## gas-phase ionizing electron–CoH2Cl collision yielding H + CoHCl⁺ + 2e with the ion in a rearranged structure
r2SCAN-D4//ωB97X-D3(BJ) results
remark: not checked against measurements; a ground state's spin is unsure; a species has a lower, rearranged form
0 K thermochemical threshold energy: 9.95 eV

## the gas-phase dissociative ionization e⁻ + AlMe(OH) → AlMe⁺ + OH + 2 e⁻
CCSD(T)//ωB97X-D3(BJ) results
remark: not checked against measurements
0 K thermochemical threshold energy: 11.80 eV

## gas-phase dissociative ionization e⁻ + RuCp → Ru⁺ + Cp + 2 e⁻
B2GP-PLYP-D3(BJ)//ωB97X-D3(BJ) results
remark: not checked against measurements; an atom's spin-orbit lowering may be too small
0 K thermochemical threshold energy: 10.58 eV

## the gas-phase dissociative ionization e⁻ + LaMe2(OH) → LaMe(OH)⁺ + CH3 + 2 e⁻
ωB97M-V//ωB97X-D3(BJ) results
remark: not checked against measurements
0 K thermochemical threshold energy: 7.73 eV

## gas-phase dissociative electron attachment e⁻ + NbCl4(NHMe) → NbCl3(NHMe) + Cl⁻
PBE0-D3(BJ)//ωB97X-D3(BJ) results
remark: not checked against measurements
0 K thermochemical threshold energy: -0.51 eV

## gas-phase ion-pair formation e⁻ + VMe → V⁺ + CH3⁻ + e⁻
CCSD(T)//ωB97X-D3(BJ) results
remark: not checked against measurements
0 K thermochemical threshold energy: 8.94 eV

## the gas-phase dissociative electron attachment e⁻ + ZrCl(NH2) → ZrCl + NH2⁻
PBE0-D3(BJ)//ωB97X-D3(BJ) results
remark: not checked against measurements; a ground state's spin is unsure
0 K thermochemical threshold energy: 3.80 eV

## the gas-phase ion-pair formation e⁻ + RuF4 → RuF3⁺ + F⁻ + e⁻
ωB97M-V//ωB97X-D3(BJ) results
remark: not checked against measurements; a ground state's spin is unsure
0 K thermochemical threshold energy: 10.66 eV

## dissociative electron attachment to gas-phase SbCl2Br yielding Br⁻ and SbCl2
CCSD(T)//ωB97X-D3(BJ) results
remark: not checked against measurements
0 K thermochemical threshold energy: -0.49 eV

## gas-phase dissociative electron attachment e⁻ + SiF(NMe2)2 → SiF(NMe2) + NMe2⁻
ωB97M-V//ωB97X-D3(BJ) results
remark: not checked against measurements
0 K thermochemical threshold energy: 1.26 eV

## electron attachment to an isolated C2F5 molecule with dissociation into neutral CF3 and the CF2⁻ anion, parent molecule: pentafluoroethyl radical
CCSD(T)//ωB97X-D3(BJ) results
remark: not checked against measurements
0 K thermochemical threshold energy: 2.23 eV

## the gas-phase dissociative electron attachment e⁻ + Mo(O)H → MoH + O⁻
CCSD(T)//ωB97X-D3(BJ) results
remark: not checked against measurements; some of this molecule's thresholds have a large triples correction
0 K thermochemical threshold energy: 4.59 eV

## gas-phase dissociative electron attachment e⁻ + Mg(NEtMe)(OH) → Mg(NEtMe)⁻ + OH
ωB97M-V//ωB97X-D3(BJ) results
remark: not checked against measurements
0 K thermochemical threshold energy: 3.58 eV

## gas-phase dissociative ionization e⁻ + SiH3(dmae) → SiH3⁺ + dmae + 2 e⁻, dmae: 2-dimethylaminoethoxo
r2SCAN-D4//ωB97X-D3(BJ) results
remark: not checked against measurements
0 K thermochemical threshold energy: 12.52 eV

## gas-phase dissociative ionization e⁻ + ZnMeBr → ZnBr⁺ + CH3 + 2 e⁻
B2GP-PLYP-D3(BJ)//ωB97X-D3(BJ) results
remark: not checked against measurements
0 K thermochemical threshold energy: 11.74 eV

## the gas-phase dissociative ionization e⁻ + PH2F → PHF⁺ + H + 2 e⁻
PBE0-D3(BJ)//ωB97X-D3(BJ) results
remark: not checked against measurements
0 K thermochemical threshold energy: 12.70 eV

## dissociative attachment of a free electron to AsH2Cl (gas phase, products AsH2⁻ and Cl)
PBE0-D3(BJ)//ωB97X-D3(BJ) results
remark: not checked against measurements
0 K thermochemical threshold energy: 1.98 eV

## reaction AlFBr2(g) + e⁻ → AlFBr⁺(g) + Br(g) + 2e⁻
CCSD(T)//ωB97X-D3(BJ) results
remark: not checked against measurements
0 K thermochemical threshold energy: 12.25 eV

## gas-phase dissociative ionization e⁻ + PHMe2 → PMe2 + H⁺ + 2 e⁻
PBE0-D3(BJ)//ωB97X-D3(BJ) results
remark: not checked against measurements
0 K thermochemical threshold energy: 16.87 eV

## gas-phase dissociative ionization e⁻ + SiH3(NEtMe) → SiH2(NEtMe) + H⁺ + 2 e⁻
ωB97M-V//ωB97X-D3(BJ) results
remark: not checked against measurements
0 K thermochemical threshold energy: 17.25 eV

## electron-impact ion-pair formation from gas-phase RuO2I2 giving I⁺ and RuO2I⁻
ωB97M-V//ωB97X-D3(BJ) results
remark: not checked against measurements; includes a large, rough spin-orbit shift
0 K thermochemical threshold energy: 8.13 eV

## gas-phase dissociative electron attachment e⁻ + SnH2(iPr) → SnH(iPr) + H⁻
ωB97M-V//ωB97X-D3(BJ) results
remark: not checked against measurements
0 K thermochemical threshold energy: 1.28 eV

## Fe(CO)3(PH3)⁻ formation from gaseous Fe(CO)4(PH3) by electron-induced dipolar dissociation with loss of CO⁺
r2SCAN-D4//ωB97X-D3(BJ) results
remark: not checked against measurements
0 K thermochemical threshold energy: 13.76 eV

## gas-phase ion-pair formation e⁻ + AlMe3(OH2) → AlMe3⁻ + H2O⁺ + e⁻
PBE0-D3(BJ)//ωB97X-D3(BJ) results
remark: not checked against measurements
0 K thermochemical threshold energy: 13.04 eV